(10-14) CoCl2, reaction Co(CO)* + 2 Cl* → Co vacancy + CoCl2(CO)(g) at a top Co atom (originally bonded to 5 Cl), periodic surface cell, 1.49 nm² in area
functional: rev-vdW-DF2//r2SCAN+rVV10
remark: not checked against measurements; another spin state is close in energy
desorption energy of the volatile etch product: 1.61 eV

non-crystalline In–Ga–Zn oxide with [In]:[Ga]:[Zn] = 2:1:1, In atom (neighbours O at 2.08, 2.12, 2.12, 2.18 and 2.26 Å; nearest metal In at 3.17 Å; 6.64 Å from the defect) at an O vacancy holding one H (charge 0; as H on metal; the missing O was bonded to 3 In and 1 Ga; nearest metals In at 1.8 Å, In at 2.4 Å, Ga at 2.5 Å, In at 3.5 Å and In at 3.6 Å)
functional: HSE06 on r2SCAN geometries
remark: not checked against measurements; a learned potential made the glass; this method's Ga and In couplings were 30 to 70% too small in two measured radicals; the isotropic part lacks core polarization; this form is never the stable one in HSE06
isotropic hyperfine constant A_iso of ¹¹⁵In: 101 MHz
¹¹⁵In hyperfine interaction along the principal axis of weakest coupling: 98.0 MHz
intermediate-magnitude principal value of the ¹¹⁵In hyperfine tensor: 98.0 MHz
largest-magnitude principal value of the ¹¹⁵In hyperfine tensor: 106 MHz

Ru deposition on an Ru(0001) substrate by thermal ALD with sequential exposures to RuOF4 and then HCOOH, doses: 10 Pa for 2 s then 100 Pa for 10 s, with 5 s purges
functional: a mean-field microkinetic model on RPBE//rev-vdW-DF2 (worse than guessing on published processes)
remark: this model missed its lab check; etching; that may be false, as this functional puts deposition too far uphill; etching may be this functional's error
net growth per cycle (GPC) of Ru at 400 °C: -1.6 atoms/nm²

MoO(OH)* on the Si-terminated hexagonal MoSi2(10-11) surface
functional: rev-vdW-DF2
minimum Mo-Mo bond length between adsorbate and surface: 2.36 Å
nearest-neighbour Mo_ads–Si_surf distance: 2.43 Å
nearest-neighbour O_ads–Si_surf distance: 1.70 Å
nearest-neighbour O_ads–Mo_surf distance: 2.19 Å
d_max(Mo-O) within the adsorbate: 2.24 Å
r(O–H) within the adsorbate: 0.98 Å

Co-doped m-Hf0.5Zr0.5O2 (P21/c), 6.25 cat% Co, with 3.12% compensating O vacancies, zero external stress, random alloy modelled by one Hf15Zr15Co2O62 SQS
functional: LDA
remark: the gap is narrow, which makes responses unsure
direction-averaged clamped-strain static permittivity: 18.1
lowest principal static κ at fixed strain: 15.2
intermediate principal component of the static permittivity tensor (clamped): 18.9
largest principal static relative permittivity ε^S: 20.1

a 2-atom Fe cluster on monolayer MoS2, lowest form found, unreacted with the surface
functional: r2SCAN+rVV10
remark: this method missed its lab check; rests on an intact structure that is metastable against reacting with the surface
Eb = [n E_adatom/slab − E_cluster/slab − (n − 1) E_slab]/n: 0.16 eV
energy to remove one atom from the cluster as an isolated adatom: 0.31 eV
formation energy per atom with respect to bulk metal: 2.66 eV
cohesive energy per atom of the adsorbed cluster, including its bonding to the surface, vs. free atoms (positive = bound): 2.22 eV

Ti(CH3)Cl3 adsorbed on Al-terminated γ-TiAl(110)
functional: rev-vdW-DF2
change in zero-point energy upon adsorption: 0.05 eV
total net Bader charge summed over the adsorbate atoms: -1.76 e
work function shift on adsorption at 1 adsorbate per 1.37 nm²: 0.23 eV
highest harmonic vibrational frequency of the adsorbate: 3010 cm⁻¹

amorphous In2O3, In atom (bonded to 6 O; 3.25 Å from the defect) at interstitial H (charge -1; as H on metal; nearest metals In at 1.9 Å, In at 2.0 Å, In at 2.9 Å, In at 3.0 Å and In at 3.2 Å)
functional: HSE06 on r2SCAN geometries
remark: such values missed their lab check, which had only other elements; a learned potential made the glass; usually not the lowest form at this charge
C_Q(¹¹⁵In): -310 MHz

electron-induced heterolytic cleavage of an isolated SnH2Cl molecule into Cl⁻ and the ion–neutral complex SnH2⁺
functional: PBE0-D3(BJ)//ωB97X-D3(BJ)
remark: not checked against measurements
thermochemical reaction threshold ΔE(0 K): 7.16 eV

isolated neutral Ti–Ni atom pair, lowest electronic state found, relative to the separated-atom limit
functional: scalar-relativistic MP2
remark: not checked against measurements; less sure, as one determinant describes the pair poorly; far from CCSD(T), as second order isn't enough
interaction energy at a separation of 1.8 Å: -2.993 eV

single Si vacancy in the near-interface region of HfO2 on (001)-oriented Si, Si region, 1.7 Å from its upper (001) boundary with HfO2 (interface no. 1), 4 Si in the site's first coordination shell
functional: HSE
remark: one site in one model; this method missed its lab check
isotropic Si-29 hyperfine coupling constant of the atom with the largest spin density, charge state +1: -325.2 MHz

iridium telluride IrTe2 (No. 164)
functional: r2SCAN + Boltzmann transport with electron-phonon scattering
remark: this method missed its lab check on Hall coefficients for a constant mean free path; without dispersion, so weakly bound layers or chains may lie too far apart
weak-field ordinary Hall coefficient at 295 K with the magnetic field along the a axis: -0.459 ×10⁻¹⁰ m³/C
ordinary part of the weak-field Hall coefficient at 295 K for H//c (RH < 0 if electron-like): -1.82 ×10⁻¹⁰ m³/C
direction-averaged ordinary low-field Hall coefficient RH at 295 K (negative for electrons): -0.912 ×10⁻¹⁰ m³/C
phonon-limited μH at 295 K (from directional averages): 1.9 cm²/Vs

gaseous PtF4⁻, doublet, anion of: platinum tetrafluoride
functional: ωB97X-D3(BJ)
Pt partial atomic charge (Hirshfeld): 0.44 e
Hirshfeld net atomic charge on each fluorine: -0.36 e
Hirshfeld Nα − Nβ for the Pt atom: 0.71
per-atom F Hirshfeld spin population: 0.07

Ni(CO)2* dissociation into Ni(CO)* and CO* on Ni(111)
functional: harmonic transition-state theory on rev-vdW-DF2
remark: this method missed its lab check on barriers
decadic logarithm of the forward rate coefficient in s⁻¹ at 200 °C: 9.8
decadic logarithm of the forward rate coefficient in s⁻¹ at 300 °C: 10.3
decadic logarithm of the forward rate coefficient in s⁻¹ at 400 °C: 10.6
300 °C reverse rate constant per site at unit coverages, log10(k/s⁻¹): 11.2

the gas-phase dissociative electron attachment e⁻ + IrF2Cl2 → IrF2Cl + Cl⁻
functional: r2SCAN-D4//ωB97X-D3(BJ)
remark: not checked against measurements
thermochemical reaction threshold ΔE(0 K): -0.54 eV

GaMe3 adsorbed on bare amorphous InGaZnO4, intact molecule, surface coverage 0.86 nm^-2
functional: ωB97M-V//r2SCAN+rVV10
remark: not checked against measurements; one small patch, and a learned potential made the glass; at best metastable, as a reacted form is lower in r2SCAN+rVV10
ΔE_ads (negative means binding): -1.64 eV

clean (110) facet of W, reaction [S]* + Hf(OtBu)4 → OtBu* + [S]Hf(OtBu)3* (Hf(OtBu)4 = tetrakis(tert-butoxo)hafnium) at a full inhibitor layer of butanethiol (bound by BuSH → C4H9* + S* + ½ H2; 2.7 per nm²), less one molecule per cell,, 1.48 nm² periodic slab, gas held at 10 Pa
functional: transition-state theory on rev-vdW-DF2//r2SCAN+rVV10
remark: not checked against measurements; from a constrained structure, not a true saddle; with estimated vibrations
log10 of the rate constant from the adsorbed state in s⁻¹ at 250 °C: -2.1

reaction Ni(CH2CHCH2)(Cp)* → Ni(cyclo[CCHCHCHCH])(CH2CHCH2)* + H* on Ni-terminated δ-Ni2Si(100) (axes b < a < c)
functional: rev-vdW-DF2
remark: this method puts whole depositions too far uphill
reaction energy for separately adsorbed reactants and products: 0.17 eV

bare C54-TiSi2(001), C atom (in C4H10Ga; bonded to 3 H and C; one of 2 alike) of reacted GaEt3 (split into C4H10Ga (on Si and Ti) and C2H5 (on Si and Ti)), coverage 0.64 per nm²
functional: r2SCAN on r2SCAN+rVV10 geometries
remark: the thin slab distorts; the surface is metastable, as it has a lower form; other products may be lower
ground-state Bader charge of C: 0.09 e
Bader atomic charge q(C) in the core-hole final state, hole charge counted: -1.09 e
screening electrons gained by the adsorbate with the core hole (Bader count, which overstates charge transfer): 0.51
peak-to-peak variation of the initial-state carbon 1s shift among like atoms: 0.11 eV

gas-phase dissociative ionization e⁻ + InMe3(NHMe2) → InMe2(NHMe2)⁺ + CH3 + 2 e⁻
functional: PBE0-D3(BJ)//ωB97X-D3(BJ)
remark: not checked against measurements
thermochemical reaction threshold ΔE(0 K): 7.65 eV

Pca21-phase HfO2 doped with 6.25% Gd and 3.12% Ti (cation-site basis) and containing 1.56% compensating O vacancies (O-site basis), fully relaxed, one Hf29Gd2TiO63 SQS, uniform switching through the tetragonal P4_2/nmc structure
functional: GGA-PBEsol
remark: not checked against measurements; the tetragonal structure is distorted
barrier height for polarization switching: 43.7 meV per formula unit
energy of the switched state referenced to the as-built state, dopants staying on the same sites: 2.3 meV per formula unit
half of the polarisation reversal 2P_s along the c-axis: 49.0 μC/cm2

(001)Ge/GeO2 structure (model no. 2), O atom (bonded to 2 Ge at 1.73 Å with an angle of 154°; 4.9 Å into the amorphous GeO2 from the interface) in a stack
functional: PBEsol ΔSCF on HSE06 geometries
remark: atoms' shifts narrowly missed their lab check; one small model of the interface
ΔBE(O 1s) vs. the amorphous GeO2 interior mean: 0.09 eV
initial-state contribution to the O 1s core-level shift relative to the mean line inside the amorphous GeO2: 0.07 eV
screening contribution to the O 1s binding energy shift relative to the average in the amorphous GeO2 interior: 0.02 eV

wurtzite AlN (No. 186), S(N)–O(N) pair, charge 0, atom: Al with 1 O at 1.88 Å, 2 N at 1.93 to 1.94 Å, 1 S at 2.37 Å and 1 Al at 2.54 Å, 1.9 Å from the defect
functional: PBEsol ΔSCF on r2SCAN geometries
remark: such values missed their lab check, which had only other elements
Al 2p core-level binding energy shift from the defect-free crystal: -0.58 eV

gas-phase reaction Ir(allyl)(cod) → Ir(cod) + allyl, cod: 1,5-cyclooctadiene
functional: a collision-limit estimate on ωB97M(2)//PBE0-D3(BJ)
remark: not checked against measurements
log10 of an upper bound on the high-pressure rate constant in s⁻¹ at 200 °C: -24.9
log10 of an upper bound on the high-pressure rate constant in s⁻¹ at 300 °C: -17.0
log10 of an upper bound on the high-pressure rate constant in s⁻¹ at 400 °C: -11.5

isolated neutral N–Xe atom pair, lowest electronic state found, classical scattering, repulsive part of the potential, vs. center-of-mass energy
functional: scalar-relativistic PBE0
remark: not checked against measurements
momentum transfer cross-section σmt at a collision energy of 100 eV: 3.19 Å²
momentum transfer cross-section σmt at a collision energy of 300 eV: 1.85 Å²
momentum transfer cross-section σmt at a collision energy of 1000 eV: 0.873 Å²
momentum transfer cross-section σmt at a collision energy of 3000 eV: 0.388 Å²

Rh(CH3)(CO)2* + H* → Rh(CO)2* + CH4* on Rh(211)
functional: rev-vdW-DF2
remark: this method puts whole depositions too far uphill
reaction energy for separately adsorbed reactants and products: 0.00 eV

α-cristobalite SiO2(101) with 4.9 Si-H per nm², surface Si atom (bonded to 4 O; 1.0 Å below the surface's top heavy atom; one of 4 alike)
functional: HSE06 ΔSCF on r2SCAN+rVV10 geometries
remark: its lab check passed, but had no case like this
silicon 2p3/2 ionisation energy referred to the vacuum level and calibrated against one measured line: 108.38 eV
ΔBE(Si 2p3/2) vs. the substrate peak: 0.02 eV

T-phase (P42/nmc) HfO2 (101) film with 6 layers of metal ions and vacuum on both sides, indexed on a 3.6 × 3.6 × 5.2 Å cell, bare, doped with 2 N for O and 1 O vacancy per 45 Å² cell, dopants in the outermost cation layer
functional: LDA on r2SCAN+rVV10 geometries
remark: the same calculation in r2SCAN+rVV10 missed its lab check; the doped film is only metastable; the doped film is only metastable with the dopants in the middle
segregation energy relative to dopants at the film center (negative when segregation is favored): -0.273 eV per N

Dy-doped tetragonal (P42/nmc) Hf0.5Zr0.5O2 with Dy on 6.25% of cation sites and compensating vacancies on 1.56% of O sites, zero external stress, random alloy modelled by one Hf15Zr15Dy2O63 SQS
functional: GGA-PBEsol
remark: the same calculation in r2SCAN+rVV10 missed its lab check
relative energy with respect to the ferroelectric Pca2_1 phase: 17.8 meV per formula unit

GaAs (F-43m) with Be on 6.25% of the Ga sites (1.4×10²¹ cm⁻³), periodic array of neutral dopants, at the undoped r2SCAN lattice, no spin-orbit coupling
functional: r²SCAN
remark: not checked against measurements
dopant scattering strength for holes 0.29 eV from the band edge at scattering vector 0.78 Å⁻¹, as rms matrix element times cell volume: 13 eV Å³

m-HfO2(001) between two Ti3AlC(001) contacts, O atom (bonded to 3 Hf at 1.99 to 2.12 Å; 3.0 Å from the defect's centre; 4.3 Å into the monoclinic HfO2(001) from the electrode's outer plane) at Al on Hf's site (2.8 Å into the monoclinic HfO2(001) from the electrode's outer plane) in a stack
functional: r2SCAN ΔSCF
remark: atoms' shifts narrowly missed their lab check; one small model of the interface; the stack's own moments are left out; the oxide's binding energies are probably too high
O 1s core-level binding energy referenced to EF and calibrated against one experimental peak: 531.29 eV

Mo substituting for Si at the coincidence interface of tetragonal MoSi2(110) with N-terminated WC-type TaN(0001), 4:9 surface-cell coincidence at 0.1° rotation, TaN strained by 2.8% and 2.5%, one antisite atom per 0.71 nm²
functional: RPBE
remark: not checked against measurements; an idealized interface, with no sites tried inside the TaN
E_seg at the most stable segregation site, relative to a substitutional site in bulk MoSi2 (negative if bound): -3.20 eV